At the transition-state theory on r2SCAN+rVV10 (no better than guessing on published processes) level, the initial uptake of tricarbonyl(1,3-cyclohexadiene)ruthenium after the inhibitor butylphosphonic acid (100 Pa; a layer with a one-molecule gap in each cell wherever it stays) on clean ruthenium (0001) versus OH-terminated amorphous SiO2 (4.1 OH/nm²) (partial pressure of the precursor: 10 Pa) (remark: this method missed its lab check on sticking probabilities; first steps on ideal surfaces, not a film's selectivity; one patch of a glass that a learned potential made; the slab has a lower form; this approach missed its lab check on selectivity; uptake on Ru(0001) is rough) shows a log10 uptake rate on Ru(0001) minus log10 uptake rate on SiO2 at 150 °C of -14.7 and a log10 uptake rate on Ru(0001) minus log10 uptake rate on SiO2 at 250 °C of -12.6.